Relaxed structures from a DFT study of interstitial Ti in In4AsP3 (P-43m)

They can include metastable forms and reference structures, such as a clean host or a free molecule. Learned potentials proposed many of the starting structures, and made any amorphous part.

A periodic cell (As6In24P18Ti), relaxed in DD-RSH-CAM:
49
Lattice="-5.9341 -5.9341 5.9341 -5.9341 5.9341 5.9341 -5.9341 0 -11.8683" pbc="T T T"
In -7.488 1.492 -7.466
P -8.737 -2.905 -6.019
P -8.923 2.956 -5.973
As -11.88 -0.01 -5.914
As -5.904 0.072 -5.948
As -11.839 -5.849 -5.827
In -10.366 1.529 -4.454
In -7.479 -1.311 -4.435
In -10.343 -4.285 -4.291
P -11.842 3.007 -3.028
P -11.971 -2.9 -2.942
P -2.976 -0.057 -2.93
P -8.939 0.08 -2.933
P -5.863 2.924 -2.949
In -13.355 1.526 -1.669
In -4.485 -1.558 -1.493
In -10.388 -1.486 -1.527
In -7.439 1.553 -1.49
In -10.393 4.458 -1.528
In -7.544 -4.416 -1.386
In -16.337 -1.45 -1.447
P -8.945 -2.896 0.05
As -5.957 0.009 0.006
As -11.918 0.051 0.047
P -8.899 3.027 -0.022
In -10.301 -4.449 1.54
In -13.369 -1.686 1.537
In -7.433 -1.496 1.54
In -1.538 -1.477 1.499
In -10.244 1.532 1.505
In -4.444 1.511 1.534
In -7.431 4.434 1.524
Ti -13.522 1.551 1.563
P -11.947 2.915 2.87
P -5.979 -3.011 2.977
P -14.718 -0.124 3.009
P -8.885 0.006 2.995
P -3.018 -0.036 2.988
P -5.932 2.988 2.997
In -4.484 -1.562 4.445
In -10.37 -1.488 4.435
In -7.429 1.523 4.45
In -7.466 -4.463 4.468
P -8.936 -2.973 5.936
As -11.875 0.017 5.94
P -8.912 2.955 5.947
In -7.511 -1.485 7.427
In -10.38 1.518 7.452
P -8.953 -0.004 8.906

A periodic cell (As6In24P18Ti, net moment 2 μB), relaxed in DD-RSH-CAM with forces of up to 0.14 eV/Å left:
49
Lattice="-5.9341 -5.9341 5.9341 -5.9341 5.9341 5.9341 -5.9341 0 -11.8683" pbc="T T T"
In -7.511 1.453 -7.432
P -8.823 -2.882 -6.116
As -5.886 0.019 -5.961
P -8.949 2.925 -5.976
As -11.729 -5.727 -5.741
In -7.471 -1.432 -4.467
In -10.369 1.496 -4.449
In -10.347 -4.031 -4.039
P -8.917 0.018 -2.961
P -11.829 2.991 -3.035
P -12.162 -2.774 -2.858
P -2.906 -0.042 -2.933
P -5.822 2.842 -2.936
In -13.374 1.553 -1.672
In -7.57 -4.381 -1.476
In -10.4 -1.498 -1.535
In -4.433 -1.49 -1.497
In -7.438 1.498 -1.494
In -10.353 4.36 -1.491
In -16.337 -1.397 -1.409
P -8.958 -2.908 0.036
As -11.931 0.017 0.037
As -5.941 0.003 0.029
P -8.871 2.953 0.026
In -10.275 -4.499 1.525
In -13.297 -1.809 1.505
In -7.461 -1.488 1.532
In -1.457 -1.435 1.455
In -10.297 1.5 1.534
In -4.432 1.542 1.531
In -7.391 4.423 1.516
Ti -13.671 1.447 1.561
P -2.986 -0.02 2.929
P -11.874 2.949 2.943
P -5.992 -2.979 2.967
P -14.678 -0.311 2.975
P -8.891 0.005 3.009
P -5.906 3.007 3.022
In -10.398 -1.481 4.431
In -4.479 -1.499 4.36
In -7.43 1.538 4.446
In -7.405 -4.459 4.505
P -8.947 -2.967 5.906
As -5.952 -0.016 5.933
As -11.907 0.051 5.909
P -8.895 2.998 5.936
In -7.599 -1.419 7.389
In -10.406 1.561 7.418
P -8.998 0.054 8.893

A periodic cell (As6In24P18Ti, net moment 4 μB), relaxed in DD-RSH-CAM:
49
Lattice="-5.9341 -5.9341 5.9341 -5.9341 5.9341 5.9341 -5.9341 0 -11.8683" pbc="T T T"
In -7.465 1.511 -7.425
P -8.939 -2.982 -5.983
As -11.874 -0.006 -5.914
As -5.932 0.012 -5.941
P -8.93 2.967 -5.942
In -10.487 -4.372 -4.407
In -7.469 -1.415 -4.395
In -10.384 1.534 -4.427
P -2.964 0.012 -2.971
P -11.868 3.004 -2.978
P -11.932 -2.922 -2.936
P -8.919 0.066 -2.949
P -5.928 2.966 -2.943
In -13.381 1.509 -1.599
In -10.334 -1.509 -1.54
In -4.4 -1.476 -1.494
In -7.439 1.532 -1.48
In -10.35 4.438 -1.513
In -7.469 -4.379 -1.366
As -11.871 -0.01 0.002
As -5.948 -0.006 0.01
As -0.029 -0.005 0.006
P -8.895 2.997 0.009
P -8.946 -2.921 0.064
In -10.383 -4.428 1.53
In -13.393 -1.578 1.523
In -7.433 -1.505 1.543
In -1.538 -1.506 1.509
In -10.288 1.512 1.529
In -4.444 1.515 1.513
Ti -13.415 1.647 1.531
In -7.44 4.424 1.537
P -5.935 -2.974 2.981
P -14.824 0.046 2.958
P -8.884 -0.006 2.994
P -2.97 0.017 2.961
P -11.848 2.951 3.028
P -5.947 2.957 2.988
In -7.452 -4.42 4.432
In -10.363 -1.501 4.43
In -4.439 -1.472 4.406
In -4.445 4.434 4.434
In -7.446 1.512 4.458
P -8.92 -2.974 5.933
As -11.876 -0.018 5.951
P -8.921 2.958 5.95
In -7.483 -1.502 7.43
In -10.38 1.507 7.451
P -8.93 -0.014 8.895
